Simulation summary

r2SCAN+rVV10 predicts that a two-dimensional structure of SnSeTe has a calculated HOMO-LUMO energy gap ΔEHL of 0.000 eV.
GW (G₀W₀@r2SCAN) predicts that substitutional O on the F site in α-cristobalite-type BeF2 (1 of 16 replaced) has a calculated HOMO-LUMO energy gap ΔEHL of 7.253 eV.